DFT results

Compound; Case; Method; Remark; Result
bare Pt(111); one impact of a neutral 4 eV Xe atom, incident at 45° from the normal, on a line that passes 1.61 Å from Pt at the top and 1.20 Å from Pt at the top, slab at 0 K; r²SCAN molecular dynamics; "not checked against measurements; one trajectory, not a mean"; number of unhealed bond breaks in the slab 0.00
a-SiO2 surface model carrying 1.4 free OH per square nanometre; one impact of a neutral 25 eV Ar atom, incident along the normal, aimed at a point 0.1 Å from the middle of the widest gap between the top atoms, on a line that passes 0.78 Å from O 3.4 Å below the top and 1.48 Å from Si 3.7 Å below the top, slab at 0 K; r²SCAN molecular dynamics; "not checked against measurements; one trajectory, not a mean; a learned potential made the glass"; number of unhealed bond breaks in the slab 0.00
graphite(0001) slab; one impact of a neutral 30 eV Ar atom, incident along the normal, on a line that passes 0.08 Å from C at the top and 1.36 Å from C at the top, slab at 0 K; r²SCAN molecular dynamics; "not checked against measurements; one trajectory, not a mean"; number of unhealed bond breaks in the slab 0.00
Ru(0001) without adsorbates; one impact of a neutral 5 eV O atom, θi = 0° from the normal, aim point 0.1 Å off the topmost Ru, impact parameter b = 0.10 Å (top Ru) and 1.48 Å (Ru, 2.0 Å deep), T_slab = 0 K; r²SCAN molecular dynamics; "not checked against measurements; one trajectory, not a mean"; number of unhealed bond breaks in the slab 0.00
monolayer MoS2; one impact of a neutral 25 eV H atom, incident along the normal, on a line that passes 1.44 Å from S at the top and 1.89 Å from S at the top, slab at 0 K; PBEsol molecular dynamics; "not checked against measurements; one trajectory, not a mean"; number of unhealed bond breaks in the slab 0.00
Cl-modified Si(100) (10.2 Cl nm⁻² added to the bare p(2×2) buckled-dimer reconstruction); one impact of a neutral 25 eV Ar atom, incident along the normal, on a line that passes 1.55 Å from Cl 0.7 Å below the top and 1.81 Å from Cl 1.9 Å below the top, slab at 0 K; r²SCAN molecular dynamics; "not checked against measurements; one trajectory, not a mean"; "number of the slab's bonds left broken (between the atoms that remain, after relaxing) 1; number of new bonds in the slab (between the atoms that remain, after relaxing) 2"
W(110) without adsorbates; one impact of a neutral 5 eV Cl atom, θi = 0° from the normal, aim point 0.1 Å off the topmost W, impact parameter b = 0.10 Å (top W) and 1.48 Å (W, 2.1 Å deep), T_slab = 0 K; r²SCAN molecular dynamics; "not checked against measurements; one trajectory, not a mean"; number of unhealed bond breaks in the slab 0.00
bare Mo(110); one impact of a neutral 5 eV F atom, incident along the normal, aimed at a point 0.1 Å from the highest Mo atom, on a line that passes 0.10 Å from Mo at the top and 1.47 Å from Mo 2.1 Å below the top, slab at 0 K; r²SCAN molecular dynamics; "not checked against measurements; one trajectory, not a mean"; number of unhealed bond breaks in the slab 0.00
monoclinic-phase HfO2(-111) without adsorbates; one impact of a neutral 5 eV O atom, incident along the normal, aimed at a point 0.1 Å from the highest Hf atom, on a line that passes 1.69 Å from O at the top and 0.10 Å from Hf 0.9 Å below the top, slab at 0 K; RPBE molecular dynamics; "not checked against measurements; one trajectory, not a mean"; number of unhealed bond breaks in the slab 0.00
bare Cu(111); one impact of a neutral 35 eV Ar atom, incident along the normal, on a line that passes 0.71 Å from Cu at the top and 1.90 Å from Cu at the top, slab at 0 K; r²SCAN molecular dynamics; "not checked against measurements; a longer run might end differently; one trajectory, not a mean"; number of unhealed bond breaks in the slab 0.00